First-principles data

Hf2TiN (P63/mmc) / DFT (LDA) / ΔEf -1.06 eV/atom
L12 MnNi3 (Pm-3m), +0.8% biaxial strain in the (001) plane / DFT (LDA) / magnetic moment per atom 1.08 μB per atom; vs experimental value: unstrained MnNi3 (Cu3Au type, Pm-3m): saturation moment per atom = 1.1 μB (0 K, ordered)